First-principles data

- Mg3ZrTi2N6 (C2/m, monoclinic): r²SCAN formation energy from the elements -1.6 eV/atom